DFT results

Compound  Space group  Functional  Result
KBaNb2O6  Fm-3m  r2SCAN meta-GGA  mass per unit volume 5.73 g cm⁻³; decomposition energy ΔEd (compound minus competing phases) -3 meV/atom; atomisation energy per atom 6.26 eV/atom; N(EF) 0.19 per eV per atom
Rb₂Zr(BO₃)₂  R3̄m, #166  r2SCAN+rVV10  mass per unit volume 4.22 g cm⁻³; atomisation energy per atom 6.26 eV/atom
Th-Co-Be compound ThCo₂Be₂  I4/mmm, #139  r2SCAN meta-GGA  mass per unit volume 8.90 g cm⁻³; decomposition energy ΔEd (compound minus competing phases) 54 meV/atom; atomisation energy per atom 4.74 eV/atom; N(EF) 0.34 per eV per atom
Au-Ag-In compound Au₂AgIn  Pmmn, #59  r2SCAN meta-GGA  mass per unit volume 13.92 g cm⁻³; decomposition energy ΔEd (compound minus competing phases) 12 meV/atom; atomisation energy per atom 3.19 eV/atom; N(EF) 0.28 per eV per atom
EuIr4Ge2  Cmmm  r2SCAN meta-GGA  mass per unit volume 15.00 g cm⁻³; decomposition energy ΔEd (compound minus competing phases) 123 meV/atom; atomisation energy per atom 5.92 eV/atom; N(EF) 0.76 per eV per atom
AcAlCl6  R3  r2SCAN+rVV10  mass per unit volume 3.80 g cm⁻³; decomposition energy ΔEd (compound minus competing phases) 99 meV/atom; atomisation energy per atom 4.24 eV/atom
sodium cadmium hydride (Na₂CdH₄)  Fd3̄m, #227  r2SCAN meta-GGA  mass per unit volume 2.89 g cm⁻³; decomposition energy ΔEd (compound minus competing phases) 44 meV/atom; atomisation energy per atom 1.92 eV/atom
LiAgB₂O₄  P1̄, #2  r2SCAN+rVV10  mass per unit volume 4.14 g cm⁻³; atomisation energy per atom 5.70 eV/atom
calcium platinum iodide (Ca₆PtI₁₀)  P1̄, #2  r2SCAN+rVV10  mass per unit volume 4.35 g cm⁻³; decomposition energy ΔEd (compound minus competing phases) 109 meV/atom; atomisation energy per atom 3.63 eV/atom
ZnBe2CrN4  Pmn21  r2SCAN+rVV10  mass per unit volume 4.36 g cm⁻³; decomposition energy ΔEd (compound minus competing phases) 103 meV/atom; atomisation energy per atom 4.73 eV/atom
Cs3YBr6  P42/m  r2SCAN+rVV10  mass per unit volume 4.25 g cm⁻³; decomposition energy ΔEd (compound minus competing phases) -24 meV/atom; atomisation energy per atom 3.72 eV/atom
Rb₂AsTe₂  P1̄, #2  r2SCAN+rVV10  mass per unit volume 3.90 g cm⁻³; decomposition energy ΔEd (compound minus competing phases) 45 meV/atom; atomisation energy per atom 2.74 eV/atom